Calculations on Yb2SbH (P4/nmm, tetragonal) with r²SCAN+rVV10 yield a heat of formation of -1.06 eV/atom. With r²SCAN, of the electrons alone, at long wavelengths, we obtain for Bi2Hg5Si4F36 (P-3, trigonal) an optical index n of 1.575 and a Δn of 0.004. With PBEsol, we obtain for Al2O3: α-Al2O3 with 1 C, 1 N and 1 H added, and 1 Al removed, in charge state −1, structure 54f6ea an energy relative to the initial configuration of -7.89 eV. Calculations on NiPt2Zn (P4/mmm, tetragonal) with GGA-PBE yield a magnetization M of 0.23 μ_B/atom. With r²SCAN, we obtain for NaGaH2 (P3121) a magnetization M of 0.00 μ_B/atom. With r²SCAN+rVV10, we obtain for CsCl-type LaIn(210) surface a surface formation energy of 1.17 J m⁻². Calculations on Ba2Rh5B4 (Fddd, orthorhombic) with r²SCAN yield a volume per atom of 15.0 Å3/atom. Calculations on (2/3 ML H + 1/3 ML Br)/Si(111) under an applied strain of +0.7% with GGA-PBEsol yield a grafting energy E_graft of -0.254 eV per site.